Calculated properties

| crystal | symmetry | case | functional | shear modulus [GPa] | Young's modulus [GPa] | observed |
|---|---|---|---|---|---|---|
| B2 Mo3 | P4/mbm, no. 127 | - | r2SCAN | 186 | 467 | - |
| N2 W1 Y1 | C2/m, no. 12 | - | r2SCAN | 151 | 379 | - |
| C2 Si1 V3 | P63/mmc, no. 194 | - | PBEsol | 138 | 348 | - |
| Al3 Ga1 O6 | R-3, no. 148 | - | r²SCAN+rVV10 | 147 | 371 | - |
| SrSc8In23 | P4/mmm | - | r2SCAN | 24 | 64 | - |
| corundum-type Ti2O3 | R-3c, no. 167 | - | r²SCAN+rVV10 | 97 | 255 | shear modulus = 94.5 GPa |
| Au12 Cu6 Li1 | R-3, no. 148 | - | r2SCAN | 30 | 85 | - |
| Al1 Cu8 Si2 | Immm, no. 71 | - | r2SCAN | 61 | 161 | - |
| half-Heusler LuNiSb | F-43m, no. 216 | - | r2SCAN | 69 | 169 | - |
| Cl2 Cr1 F1 | Immm, no. 71 | - | r²SCAN+U+rVV10 | 26 | 63 | - |
| Al2 Cr3 Mn1 | P4mm, no. 99 | no spin | r2SCAN | 130 | 322 | - |
| Hf7 Li1 N8 | Fm-3m, no. 225 | - | r2SCAN | 185 | 447 | - |
| Y6Co2In | Immm | - | r2SCAN | 30 | 77 | - |
| Zn8CrTi7N16 | P1 | - | r2SCAN | 62 | 165 | - |
| S1 Te2 Y2 | Fddd, no. 70 | - | r²SCAN+rVV10 | 26 | 64 | - |
| Ge3 Si13 | P1, no. 1 | - | r2SCAN | 67 | 161 | - |
| Al1 Fe3 Nb2 | P63/mmc, no. 194 | - | r2SCAN | 90 | 228 | - |
| Re3 Ti1 | P4/mmm, no. 123 | - | r2SCAN | 158 | 405 | - |
| CaMnO3 | Pnma | - | r2SCAN | 114 | 288 | - |
| Ag3 N1 O3 Se1 | R3c, no. 161 | - | r2SCAN | 11 | 30 | - |
| Ca11 F12 O12 Pb1 | P1, no. 1 | - | r2SCAN | 41 | 107 | - |
| Cr8 F48 Mo7 Sb1 | R-3, no. 148 | - | r²SCAN+U | 29 | 67 | - |
| Ge3 Pb1 Se4 | Pm, no. 6 | - | r²SCAN+rVV10 | 21 | 51 | - |
| In2GeSe2 | P-3m1 | - | r²SCAN+rVV10 | 18 | 45 | - |
| Co5 Ga6 | Immm, no. 71 | - | r2SCAN | 79 | 201 | - |
| Cr2 Ge5 Ti4 | Ibam, no. 72 | - | r2SCAN | 93 | 221 | - |
| ZnRuO4 | P21/c | - | r2SCAN | 71 | 184 | - |
| LuHfN2 | R-3m | - | r2SCAN | 179 | 429 | - |
| D019 Ti3Ga | P63/mmc, no. 194 | - | r2SCAN | 57.5 | 148 | - |
| Co3Pt7 | P4/mmm | - | r²SCAN+rVV10 | 104 | 276 | - |
| Ga2 O5 Sr2 | Pbca, no. 61 | - | r2SCAN | 41 | 102 | - |
| Ir5 Nb3 | Amm2, no. 38 | - | r2SCAN | 143 | 368 | - |